Simulation summary

r2SCAN run on CrCuKSe3 (space group #11) finished: mean net atomic charge of K from Bader analysis = 0.82 e, mean net atomic charge of Cu from Bader analysis = 0.41 e, mean net atomic charge of Cr from Bader analysis = 1.26 e, mean net atomic charge of Se from Bader analysis = -0.83 e
r2SCAN run on Zr3FeSi3 (space group C2/m) finished: density of states at the Fermi level = 0.42 per eV per atom